Simulation summary

## O₂* on TiSi₂(131) (C54 phase, Si/Ti termination, cell with a < b < c)
rev-vdW-DF2 results
remark: some starts fell apart, so it may be short-lived
shortest bond from adsorbate O to surface Ti: 1.87 Å
shortest bond from adsorbate O to surface Si: 1.73 Å
O-O bond length within the adsorbate: 1.46 Å